{"formula": "the reaction TaNF3* → TaNF2* + F* on N-terminated ε-TaN(10-11)", "xc": "harmonic transition-state theory on optB88-vdW//rev-vdW-DF2", "remark": "the same calculation in rev-vdW-DF2 missed its lab check on barriers", "log10(kf/s⁻¹) at 200 °C": 7.9, "log10(kf/s⁻¹) at 300 °C": 8.8, "log10(kf/s⁻¹) at 400 °C": 9.4, "log10(k_rev/s⁻¹) at 300 °C, per site at unit coverages": 3.7}
{"formula": "the reaction CH2N* → CH2* + N* on Si-terminated MnP-type RhSi(011) (axes b < a < c)", "xc": "harmonic transition-state theory on RPBE//rev-vdW-DF2", "log10(kf/s⁻¹) at 200 °C": -11.4, "log10(kf/s⁻¹) at 300 °C": -7.3, "log10(kf/s⁻¹) at 400 °C": -4.5, "log10(k_rev/s⁻¹) at 300 °C, per site at unit coverages": 3.5}
{"formula": "loss of one H atom from adsorbed HCOO to the Co(0001) surface, leaving CO₂* and H*", "xc": "harmonic transition-state theory on optB88-vdW//rev-vdW-DF2", "remark": "the same calculation in rev-vdW-DF2 missed its lab check on barriers", "log10(kf/s⁻¹) at 200 °C": 3.9, "log10(kf/s⁻¹) at 300 °C": 5.5, "log10(kf/s⁻¹) at 400 °C": 6.6, "log10(k_rev/s⁻¹) at 300 °C, per site at unit coverages": 5.2}
{"formula": "loss of one H atom from adsorbed CH₃NH to the Ir(111) surface, leaving CH₂NH* and H*", "xc": "harmonic transition-state theory on rev-vdW-DF2", "remark": "this method missed its lab check on barriers", "log10(kf/s⁻¹) at 200 °C": 7.9, "log10(kf/s⁻¹) at 300 °C": 8.8, "log10(kf/s⁻¹) at 400 °C": 9.4, "log10(k_rev/s⁻¹) at 300 °C, per site at unit coverages": 5.5}
{"formula": "dissociation of adsorbed SiBr₂Cl₂ into SiBr₂Cl* and Cl* on Si-terminated TaSi₂(101̄2)", "xc": "harmonic transition-state theory on r2SCAN+rVV10//rev-vdW-DF2", "remark": "the same calculation in rev-vdW-DF2 missed its lab check on barriers", "log10(kf/s⁻¹) at 200 °C": 4.8, "log10(kf/s⁻¹) at 300 °C": 6.1, "log10(kf/s⁻¹) at 400 °C": 7.1, "log10(k_rev/s⁻¹) at 300 °C, per site at unit coverages": -4.3, "log₁₀ of the surface reaction probability per collision from the gas phase at 300 °C": -7.0}
{"formula": "the reaction cyclo[CH2CH2CHCHCH]* → CpH* + H* on Al-terminated γ-TiAl(110)", "xc": "harmonic transition-state theory on r2SCAN+rVV10//rev-vdW-DF2", "remark": "the same calculation in rev-vdW-DF2 missed its lab check on barriers; the slab's lower magnetic state isn't used", "log10(kf/s⁻¹) at 200 °C": 5.0, "log10(kf/s⁻¹) at 300 °C": 6.4, "log10(kf/s⁻¹) at 400 °C": 7.4, "log10(k_rev/s⁻¹) at 300 °C, per site at unit coverages": 5.2}
{"formula": "elementary step NH₃* + O* → NH₂* + OH* on Al/Sc-terminated Al₃Sc(111)", "xc": "harmonic transition-state theory on optB88-vdW//rev-vdW-DF2", "remark": "the same calculation in rev-vdW-DF2 missed its lab check on barriers", "log10 of the site-normalized forward rate constant in s⁻¹ at unit coverages, 200 °C": -0.3, "log10 of the site-normalized forward rate constant in s⁻¹ at unit coverages, 300 °C": 1.8, "log10 of the site-normalized forward rate constant in s⁻¹ at unit coverages, 400 °C": 3.3, "log10(k_rev/s⁻¹) at 300 °C, per site at unit coverages": 8.7}
{"formula": "reaction Ta(N(CH3)2)* → Ta(CH3NCH2)* + H* on Al-terminated Al3Ta(110)", "xc": "harmonic transition-state theory on rev-vdW-DF2", "remark": "this method missed its lab check on barriers; the barrier may be too low, as DFT didn't follow the whole path", "log10(kf/s⁻¹) at 200 °C": 8.7, "log10(kf/s⁻¹) at 300 °C": 9.1, "log10(kf/s⁻¹) at 400 °C": 9.5, "log10(k_rev/s⁻¹) at 300 °C, per site at unit coverages": 11.4}
{"formula": "surface reaction CH₃CHCH* → CH₃CCH* + H* on the Ni-terminated δ-Ni₂Si(100) surface (axes b < a < c)", "xc": "harmonic transition-state theory on r2SCAN+rVV10//rev-vdW-DF2", "remark": "the same calculation in rev-vdW-DF2 missed its lab check on barriers", "log10(kf/s⁻¹) at 200 °C": 3.5, "log10(kf/s⁻¹) at 300 °C": 5.2, "log10(kf/s⁻¹) at 400 °C": 6.4, "log10(k_rev/s⁻¹) at 300 °C, per site at unit coverages": 6.8}
{"formula": "loss of one H atom from adsorbed SiH₃OH to the Mo(111) surface, leaving SiH₂OH* and H*", "xc": "harmonic transition-state theory on RPBE//rev-vdW-DF2", "remark": "it probably has a faster way to split", "log10(kf/s⁻¹) at 200 °C": 12.8, "log10(kf/s⁻¹) at 300 °C": 12.8, "log10(kf/s⁻¹) at 400 °C": 12.9, "log10(k_rev/s⁻¹) at 300 °C, per site at unit coverages": 1.0, "log₁₀ of the surface reaction probability per collision from the gas phase at 300 °C": 0.0}
{"formula": "cyclo[CH(SiI)CHCHCHCH]* → cyclo[CH(Si)CHCHCHCH]* + I* on Co/Si-terminated CoSi(100)", "xc": "harmonic transition-state theory on optB88-vdW//rev-vdW-DF2", "remark": "the same calculation in rev-vdW-DF2 missed its lab check on barriers", "log10(kf/s⁻¹) at 200 °C": 6.0, "log10(kf/s⁻¹) at 300 °C": 7.4, "log10(kf/s⁻¹) at 400 °C": 8.3, "log10(k_rev/s⁻¹) at 300 °C, per site at unit coverages": 9.4}
{"formula": "Br–H bond cleavage (HBr* → Br* + H*) on Si-terminated C49-TiSi₂(021) in the a < c < b axis setting", "xc": "harmonic transition-state theory on RPBE//rev-vdW-DF2", "log10(kf/s⁻¹) at 200 °C": 11.6, "log10(kf/s⁻¹) at 300 °C": 11.7, "log10(kf/s⁻¹) at 400 °C": 11.7, "log10(k_rev/s⁻¹) at 300 °C, per site at unit coverages": 0.4, "log₁₀ of the surface reaction probability per collision from the gas phase at 300 °C": -3.1}
{"formula": "loss of one H atom from adsorbed CH₃CH(CH₃)NC(CH₃)O to the Cu(111) surface, leaving CH₃C(CH₃)NC(CH₃)O* and H*", "xc": "harmonic transition-state theory on optB88-vdW//rev-vdW-DF2", "remark": "the same calculation in rev-vdW-DF2 missed its lab check on barriers", "log10(kf/s⁻¹) at 200 °C": 0.6, "log10(kf/s⁻¹) at 300 °C": 2.8, "log10(kf/s⁻¹) at 400 °C": 4.4, "log10(k_rev/s⁻¹) at 300 °C, per site at unit coverages": 10.4}
{"formula": "HfSi(210) surface reaction SiCl₄* → SiCl₃* + Cl* (Si-terminated slab, cell edges b < c < a)", "xc": "harmonic transition-state theory on RPBE//rev-vdW-DF2", "remark": "the saddle is mainly another motion than the bond's breaking; the reactant is unbound in this method, so this means little", "log10(kf/s⁻¹) at 200 °C": 7.7, "log10(kf/s⁻¹) at 300 °C": 8.6, "log10(kf/s⁻¹) at 400 °C": 9.1}
{"formula": "reaction Al(N(CH3)2)(EtCp)* → Al(EtCp)* + N(CH3)2* on Al/Ir-terminated IrAl(110)", "xc": "harmonic transition-state theory on optB88-vdW//rev-vdW-DF2", "remark": "the same calculation in rev-vdW-DF2 missed its lab check on barriers; the barrier may be far too high, as the path may not begin at the reactant's lowest pose", "log10(kf/s⁻¹) at 200 °C": 4.2, "log10(kf/s⁻¹) at 300 °C": 5.8, "log10(kf/s⁻¹) at 400 °C": 6.9, "log10(k_rev/s⁻¹) at 300 °C, per site at unit coverages": 7.1}
{"formula": "reaction Sc(CH3NC(CH3)NCH2)(Me-amd)2* → Sc(Me-amd)2* + CH3NC(CH3)NCH2* on Sc/Si-terminated ScSi(010) (axes c < a < b)", "case": "Me-amd: N,N'-dimethylacetamidinate", "xc": "harmonic transition-state theory on rev-vdW-DF2", "remark": "this method missed its lab check on barriers; the program warned about an electronic state", "log10(kf/s⁻¹) at 200 °C": 4.2, "log10(kf/s⁻¹) at 300 °C": 5.5, "log10(kf/s⁻¹) at 400 °C": 6.4, "log10(k_rev/s⁻¹) at 300 °C, per site at unit coverages": 1.8}